MnBr in P2₁/m; r2SCAN+U+rVV10; density: 4.43 g/cm³; energy above competing phases: 300 meV/atom
Y2Ni17 in P63/mmc; DFT (r2SCAN); density: 8.39 g/cm³; energy above competing phases: 12 meV/atom; cohesive energy: 4.77 eV/atom; states at Fermi level: 0.98 per eV per atom [experiment: density 8.126 g/cm³ (from lattice constants)]
SnPt₂Sc in Fm3̄m; DFT (PBE); density: 12.67 g/cm³; energy above competing phases: 63 meV/atom; cohesive energy: 5.47 eV/atom; states at Fermi level: 0.51 per eV per atom
SnZn₂CdTe₄ in R3m; r2SCAN+rVV10; density: 5.87 g/cm³; energy above competing phases: 25 meV/atom; cohesive energy: 2.71 eV/atom